transition-state theory on rev-vdW-DF2//r2SCAN+rVV10 (no better than guessing on published processes) run on bare TiN(100) versus amorphous Si3N4 with 4.3 NH2 and 4.3 NH per nm², initial uptake of tricarbonyl(2,3-dimethylbutadiene)ruthenium after the inhibitor ethanol (100 Pa; a layer with a one-molecule gap in each cell wherever it stays), precursor at 10 Pa (remark: this method missed its lab check on sticking probabilities; first steps on ideal surfaces, not a film's selectivity; one patch of a glass that a learned potential made; the limits are for a further step that takes 1 s or no time; the slab has a lower form; this approach missed its lab check on selectivity; uptake on Si3N4 is rough; uptake on TiN(100) may be too low) finished: lower limit of log10(uptake rate on TiN(100) / uptake rate on Si3N4) at 250 °C = -10.3, lower limit of log10(uptake rate on TiN(100) / uptake rate on Si3N4) at 350 °C = -11.2, upper estimate of the log10 relative uptake rate, TiN (100) versus Si3N4, at 250 °C = -7.7, upper estimate of the log10 relative uptake rate, TiN (100) versus Si3N4, at 350 °C = -6.8